[MACE-MPA-0 (machine-learned potential)] Ti2CaPbO6 [I-42m]: minimum optical phonon frequency ω_min at the Γ point (imaginary modes negative) = -132.9 cm^-1
[PBEsol] NiAs-type PtSn [P63/mmc], -1% uniaxial strain along [11-20]: minimum optical phonon frequency ω_min at the Γ point (imaginary modes negative) = 76.67 cm^-1
[PBEsol] ReO3-type WO3, -1% uniaxial strain along [001]: minimum optical phonon frequency ω_min at the Γ point (imaginary modes negative) = -272.8 cm^-1
[PBEsol] wurtzite CdTe: minimum optical phonon frequency ω_min at the Γ point (imaginary modes negative) = 27.52 cm^-1
[PBE] TiSi [Cmmm], -1% biaxial strain in the (010) plane: minimum optical phonon frequency ω_min at the Γ point (imaginary modes negative) = 111.2 cm^-1
[PET-OMat-S (machine-learned potential)] ordered CdSe0.5Te0.5 [P3m1], +0.8% biaxial strain in the (0001) plane: minimum optical phonon frequency ω_min at the Γ point (imaginary modes negative) = 33.00 cm^-1
[PBEsol] Na2K2OI2 [I4/mmm]: minimum optical phonon frequency ω_min at the Γ point (imaginary modes negative) = 13.41 cm^-1
[SevenNet-0 (machine-learned potential)] RuAlLa2O6 [R-3]: minimum optical phonon frequency ω_min at the Γ point (imaginary modes negative) = 81.98 cm^-1
[rev-vdW-DF2] ordered W0.5Mo0.5O2 [P-6m2]: minimum optical phonon frequency ω_min at the Γ point (imaginary modes negative) = 23.82 cm^-1
[MACE-MPA-0 (machine-learned potential)] Pb4Au [Ccce]: minimum optical phonon frequency ω_min at the Γ point (imaginary modes negative) = 17.24 cm^-1
[PET-OMat-S (machine-learned potential)] Ga3In4P6As [Cm]: minimum optical phonon frequency ω_min at the Γ point (imaginary modes negative) = 57.30 cm^-1
[PET-OMAD-S (machine-learned potential)] HfV5CN5 [P3m1]: minimum optical phonon frequency ω_min at the Γ point (imaginary modes negative) = 90.97 cm^-1
[MACE-MPA-0+D3(BJ) (machine-learned potential)] marcasite-type RuP2 [Pnnm], +3% uniaxial strain along [100], other dimensions held: minimum optical phonon frequency ω_min at the Γ point (imaginary modes negative) = 145.9 cm^-1
[PBE] AgP2BiS6, two-dimensional crystal, on the lattice of AgP2BiSe6 (remark: doubtful: a control may not isolate what it is meant to, or may not be quite as described): minimum optical phonon frequency ω_min at the Γ point (imaginary modes negative) = 36.55 cm^-1
[PBEsol] Ca3In [Fm-3m], +1.5% biaxial strain in the (111) plane, other dimensions held: minimum optical phonon frequency ω_min at the Γ point (imaginary modes negative) = 76.12 cm^-1
[PBEsol+D3(BJ)] LiBeAs [P4/nmm], +2.25% biaxial strain in the (110) plane: minimum optical phonon frequency ω_min at the Γ point (imaginary modes negative) = 110.3 cm^-1
[GFN1-xTB (tight binding)] CuAu-ordered GaP0.5As0.5, -1% biaxial strain in the (001) plane: minimum optical phonon frequency ω_min at the Γ point (imaginary modes negative) = 74.30 cm^-1
[GFN1-xTB (tight binding)] AlP [P63/mmc] (remark: doubtful: it relaxed to a cell whose proportions differ from the given one's by over 8%): minimum optical phonon frequency ω_min at the Γ point (imaginary modes negative) = -107.9 cm^-1
[PET-OMat-S (machine-learned potential)] Ir3Ru2Si10 [I4/mmm]: minimum optical phonon frequency ω_min at the Γ point (imaginary modes negative) = 36.83 cm^-1
[r2SCAN] monoclinic HfO2: minimum optical phonon frequency ω_min at the Γ point (imaginary modes negative) = 112.7 cm^-1
[PBEsol] Sn2CuAu [P-3m1]: minimum optical phonon frequency ω_min at the Γ point (imaginary modes negative) = 84.05 cm^-1
[PET-OMat-S (machine-learned potential)] CuAu-I ordered In0.5Ga0.5As, +3% uniaxial strain along [110], other dimensions held: minimum optical phonon frequency ω_min at the Γ point (imaginary modes negative) = 58.59 cm^-1
[rigid-ion Morse (force field)] wurtzite MgO, +3.38% shear strain between [1-100] and [11-20]: minimum optical phonon frequency ω_min at the Γ point (imaginary modes negative) = 154.6 cm^-1
[PBEsol] AlInO3 [P63/mmc], on the lattice of InGaO3: minimum optical phonon frequency ω_min at the Γ point (imaginary modes negative) = 87.63 cm^-1